First-principles data

## slab model of the antipolar orthorhombic Pbca Hf0.5Zr0.5O2 (100) surface (free-standing, 6 cation layers), indexed on a 10.0 × 5.2 × 5.1 Å cell, Hf and Zr in alternate planes, with 1 HF taken up on each face per 27 Å² cell
r2SCAN+rVV10 results
remark: not checked against measurements; the bare film is only metastable
reaction energy per HF taken up by the bare film (negative if exothermic): -2.498 eV

## C_N substitutional defect near the Al2O3/GaN(0001) interface, 1.5 Å into the GaN from interface 1, the Ga face, (0001), of GaN against Al2O3
r2SCAN results
remark: one site in one model; a metastable level in HSE06; includes a wider rearrangement of the stack; its depth differs with its charge; the same calculation in HSE06 missed its lab check
E_t − E_v (+3/+2), GaN: 0.35 eV

## SiF4 adsorbed on Si-terminated tetragonal WSi2(112) precovered with 9.6 F per nm², 1.24 nm² cell
rev-vdW-DF2 results
remark: the surface itself rearranges; may include a further rebuilding of the surface
length of the longest F-Si bond within the adsorbed species: 1.59 angstrom

## [WOF4(OH)]⁻/[WOF4(OH)]²⁻ redox couple in water
ωB97M-V/SMD//B3LYP-D4 with no outer waters and a literature proton hydration energy results
remark: this method missed its lab check; the method's mean absolute error on like measurements is 0.49 V
standard reduction potential vs. SHE: -0.49 V

## MoCl5 adsorbed on bare θ-TaN(0001), ending in Ta, coverage 1.12 per nm², reacted: split into MoCl2 (on Ta) and 3 × Cl (on Ta), 3 Mo-Cl bonds opened
vdW-DF2 results
remark: the same calculation in r2SCAN+rVV10 missed its lab check; the surface is metastable, as it has a lower form
energy of reactive adsorption from the gas phase, negative for exothermic adsorption: -8.07 eV

## free-standing (111) slab of monoclinic (P21/c) HfO2 with 6 cation layers, bare, doped with 1 Ti for Hf per 49 Å² cell, dopants in the second cation layer
r2SCAN+rVV10 results
remark: this method missed its lab check
energy change on moving Ti from the slab centre to this site (negative if favourable): -0.133 eV per Ti

## Ti2AlN in P63/mmc, O migration by the interstitial mechanism, in the slowest direction, along [001]
PBEsol + harmonic transition-state theory on rescaled r2SCAN geometries and vibrations results
remark: not checked against measurements; one saddle of the network is mostly a move of host atoms, with an assumed prefactor
log10 of the diffusion coefficient in m²/s at 100 °C: -76.2
log10 of the diffusion coefficient in m²/s at 400 °C: -44.6
log10 of the diffusion coefficient in m²/s at 800 °C: -29.9
apparent activation energy of the diffusion coefficient at 400 °C: 5.25 eV
log₁₀ of the diffusivity prefactor in m²/s at 400 °C: -5.3

## bare Ru(0001) surface, band of the C-O stretch of O bonded to C and Ru (the higher in wavenumber of 2 such; one mode per cell) at the reacting site after the step W(CO)6 → W(CO)5* + CO*, 1.0 nm² cell
r2SCAN+rVV10 results
remark: the product may have lower forms
d_avg of the bonds involved in the stretching mode: 1.220 angstrom
Cartesian interatomic force constant along the bond: 57.1 eV/Å²

## MoN in Pnma, Os on N's site
r2SCAN results
remark: not checked against measurements; the perfect host can distort, which makes this less sure
defect formation energy of dissolved Os, chemical potentials set by bulk Os and N2: 8.14 eV

## Ti(CH3NCH2)(N(CH3)2)Cl2 adsorbed on Si-terminated C49-TiSi2(021) (axes a < c < b)
rev-vdW-DF2 results
remark: this method missed its lab check
E_f [Ti(s)/CH4(g)/NH3(g)/HCl(g)/H2(g) references]: -1.48 eV

## corundum (Al2O3), lanthanum–vacancy complex (La_Al–V_O), charge -1, spin 1/2, about C1 symmetry, nucleus: Al with 5 O at 1.87 to 2.06 Å, 2.96 Å from the atom with the most spin
PBEsol on HSE06 geometries results
remark: the isotropic part lacks core polarization
isotropic ²⁷Al HFCC: -23.9 MHz
b(²⁷Al) = (A_∥ − A_iso)/2: 1.51 MHz

## amorphous indium zinc oxide with an atomic In:Zn ratio of 1:2, O atom (bonded to 2 In and 2 Zn; 1.93 Å from the defect) at interstitial H (charge +1; as a hydroxyl; nearest metals Zn at 2.3 Å, Zn at 2.5 Å, In at 2.7 Å, In at 2.7 Å and In at 2.7 Å)
HSE06 on r2SCAN geometries results
remark: such values missed their lab check; a learned potential made the glass
C_Q(¹⁷O): 2.16 MHz

## HfO2 in Pca21, titanium–zirconium complex (Ti_Hf–Zr_Hf), charge -2, spin 1, about C1 symmetry, nucleus: Ti with 7 O at 2.15 to 2.40 Å, part of the defect and with the most spin
HSE06 results
remark: the electron may be partly the host's own
local spin population from Voronoi analysis: 1.656 electrons
N_s↑ − N_s↓ in the atom's PAW sphere: 0.008 electrons
p-orbital spin population in the atom's PAW sphere: 0.010 electrons
atomic d spin population ρ_d (PAW sphere): 1.557 electrons

## otherwise clean Si(001)-2×1 at ε∥ = +1.5%, reaction SiH2* → SiH* + H* (decomposition of an adsorbed fragment; the group's H moves to a surface Si atom that is two bonds from its site) bridging the two atoms of one dimer (Si and Si), 2.44 nm² cell
RPBE//r2SCAN+rVV10 results
remark: not checked against measurements; the path was followed in a higher electronic state
energy of reaction: 0.19 eV

## CHf in Fm-3m, vacancy-assisted gallium migration, on Hf's site, paired with a vacancy of Hf
r2SCAN results
Bader charge on Ga at the saddle point: 1.10 e
m_Ga at the TS: 0 μ_B
transition-state relaxation volume: 8.3 Å³
nearest gallium-carbon distance at the transition state: 1.96 angstrom

## amorphous indium gallium oxide with an atomic In:Ga ratio of 1:5, O atom (bonded to 3 Ga at 1.85 to 1.94 Å), defect-free, quenched sample 3
r2SCAN with semicore states results
remark: such values missed their lab check; a learned potential made the glass
C_Q(¹⁷O): 6.18 MHz

## the reaction SiH4* → SiH3* + H* on Si-terminated NbSi2(10-12) precovered with 6.5 Br per nm², 1.53 nm² cell
optB88-vdW//rev-vdW-DF2 results
remark: the same calculation in rev-vdW-DF2 missed its lab check on clean surfaces' barriers; the surface itself rearranges
reaction barrier measured from the adsorbed reactant: 0.80 eV
reverse activation barrier from the separately adsorbed products: 0.78 eV
E_TS relative to the gas-phase reactant: 0.52 eV

## wurtzite AlN in P63mc, zirconium–nitrogen complex (Zr_Al–N_i), charge +1, spin 1/2, about C1 symmetry, nucleus: N with 1 N at 1.34 Å, 2 Al at 1.87 to 1.91 Å and 1 Zr at 2.16 Å, part of the defect, 1.34 Å from the atom with the most spin
r2SCAN on HSE06 geometries results
local spin population from Voronoi analysis: 0.253 electrons

## Ge dangling bond bonded to two Si atoms and one Ge atom near the interface between SiO2 and fully relaxed Si0.5Ge0.5(001), 0.5 Å into the Si0.5Ge0.5 from interface 2, total charge 0, reaction: Ge-H → bare Ge + H in a nearby bond
r2SCAN results
remark: one path at one site in one model; the climb out of an intermediate well exceeds this barrier; more than one step, with one saddle converged; the products have a lower arrangement; the same calculation in HSE06 missed its lab check
E_a,rev: 0.31 eV

## α-cristobalite SiO2(101) slab with 4.9 single Si–OH groups per square nanometer of surface, reaction O-Si(SiCl3)Cl(OH)* + H2O → O-Si(SiCl3)(OH)2* + HCl (co-reactant's ligand exchange; following O-H* + Si2Cl6 → O-Si(SiCl3)Cl2* + HCl and then O-Si(SiCl3)Cl2* + H2O → O-Si(SiCl3)Cl(OH)* + HCl; the grafted Si is bonded to one O of the surface; SiCl3 = trichlorosilyl), 1.63 nm² cell
transition-state theory on HSE06-D3(BJ)//r2SCAN+rVV10 results
remark: r2SCAN+rVV10 missed its lab check on barriers; a higher saddle may lie on the way; a lower path may exist
log10 of the rate constant (s⁻¹) for reaction from the adsorbed state at 300 °C: 1.0
log10 of the rate constant (s⁻¹) for reaction from the adsorbed state at 400 °C: 2.5

## Al8Mo3 in C2/m, oxygen–vacancy complex (O_i–V_Mo), vacancy on the 2a Mo site, cell with β = 101°
RPBE + defect scattering theory results
remark: not checked against measurements; only the initial slope, as a whole at.% may add far less
direction-averaged residual resistivity per atomic percent in the dilute limit: 323 μΩ cm per at.%

## bond-breaking step CH3CH(CH3)OH* → CH3CH(CH2)OH* + hydrogen adatom on molybdenum (110) with a preadsorbed CH2CHCHCH2 density of 1.8 nm⁻², 1.12 nm² cell
harmonic transition-state theory on rev-vdW-DF2 results
remark: this method missed its lab check on clean surfaces' barriers; the layer has a lower arrangement that the search missed; may be too fast, as any rise to the separated fragments isn't counted
log10 k_f(200 °C) in s⁻¹: 7.3
log10 k_f(300 °C) in s⁻¹: 8.2
log10 k_f(400 °C) in s⁻¹: 8.8

## single antimony adatom at an A-type step, with its square microfacet, on Co(0001)
transition-state theory on r2SCAN+rVV10 with RPBE's prefactor results
remark: this method missed its lab check on barriers; only a scale, as the barrier is under 3 kT
terrace hopping rate per path at 25 °C: 1.8e+11 s⁻¹
terrace hopping rate per path at 100 °C: 2.6e+11 s⁻¹
terrace hopping rate per path at 250 °C: 4.1e+11 s⁻¹
terrace hopping rate per path at 400 °C: 5.2e+11 s⁻¹

## Si vacancy near the SiO2/Si(111) interface, 4.9 Å into the Si from interface 1, at a site bonded to 4 Si
TASK results
remark: one site in one model; a nearby site is lower; a lower state of another sort isn't counted; the same calculation in HSE06 missed its lab check
effective correlation energy U_eff at charge state +1: 0.21 eV
effective correlation energy U_eff at charge state 0: 0.94 eV